According to r²SCAN, Ag2InAlO4 (P-3m1) has a ΔEf of -1.61 eV per atom.